According to r²SCAN, chalcopyrite CuAlSe2 (+2.25% uniaxial strain along [110], other dimensions held) has a lowest Γ-point phonon frequency excluding acoustic modes (imaginary reported as negative) of 64.10 cm⁻¹. According to PBEsol+DMFT, monoclinic Sc3HfZr2Ni6 intermetallic in C2/m has a maximum long-time d-shell magnetic moment in the paramagnetic phase of 0.079 μB, a maximum instantaneous local moment of a d shell of 1.039 μB and a quasi-particle mass in units of the bare band mass of 1.154. At the r²SCAN level, orthorhombic Ga2BP3 in Cmc21 (+1.5% uniaxial strain along [010]) shows a static relative permittivity of 11.1. According to LDA, triclinic ordered NaAuBaTe0.5Se1.5 in P1 (remark: doubtful: it includes the strain energy of another functional's geometry) has a heat of formation of -1.09 eV/atom.